Compound & Space group & Case & Method & Remark & Result \\
\hline
4H-carborundum & P6$_{3}$mc, No. 186 & defect pair of a N interstitial and Cl replacing C, 4H polytype, charge -1, Cs symmetry, atom: the defect's N, with 3 Si and 1 Cl as neighbours & HSE06 at r2SCAN's lattice & further local modes may be missing & single-atom (Einstein) wavenumber (stiffest axis, with all other atoms held) 735 cm-1 \\
c-elemental silicon & - & defect pair of N at a substitutional site and C at a substitutional site, charge 0, C3v symmetry, atom: the defect's N, with 3 Si as neighbours & DFT (r2SCAN) & - & single-atom (Einstein) wavenumber (stiffest axis, with all other atoms held) 614 cm-1; single-atom (Einstein) wavenumber (middle axis, with all other atoms held) 608 cm-1; single-atom (Einstein) wavenumber (softest axis, with all other atoms held) 338 cm-1 \\
alpha-quartz silicon dioxide & P3$_{2}$21, No. 154 & defect pair of S replacing O and C replacing O, charge 0, C1 symmetry, atom: the defect's C, with 1 S and 2 Si as neighbours & RPBE at r2SCAN's lattice & - & single-atom (Einstein) wavenumber (stiffest axis, with all other atoms held) 985 cm-1 \\
m-hafnium dioxide & - & B replacing Hf, charge 0, C1 symmetry, atom: the defect's B, with 3 O and 1 Hf as neighbours & DFT (r2SCAN) & - & single-atom (Einstein) wavenumber (stiffest axis, with all other atoms held) 1136 cm-1; single-atom (Einstein) wavenumber (middle axis, with all other atoms held) 975 cm-1; single-atom (Einstein) wavenumber (softest axis, with all other atoms held) 639 cm-1 \\